Simulation summary

amorphous SiO$_2$ surface with an OH density of 4.1 nm⁻², SiH2I2 adsorbed, 1.45 nm² cell, gas at 10 Pa | transition-state theory on HSE06-D3(BJ)//r²SCAN+rVV10 (remark: not checked against measurements; one patch of a glass that a learned potential made; the slab has a lower form) | lg θ$_{eq}$ for molecular adsorption at 250 °C, with no reactions considered -4.4
amorphous Si3N4 with 4.3 NH2 and 4.3 NH per nm², carrying the product of Mo(CO)6 → Mo(CO)5* + CO, H2 adsorbed, 1.16 nm² cell, gas at 10 Pa | transition-state theory on rev-vdW-DF2//r²SCAN+rVV10 (remark: not checked against measurements; one patch of a glass that a learned potential made; the slab has a lower form) | lg θ$_{eq}$ for molecular adsorption at 250 °C, with no reactions considered -7.5